- InAlGa2P3Sb [Pm]: MACE-MPA-0+D3(BJ) (machine-learned potential) longitudinal acoustic velocity (polycrystalline average) 5.183 km/s, polycrystalline transverse sound velocity 2.702 km/s, Debye temperature derived from elastic moduli 314.1 K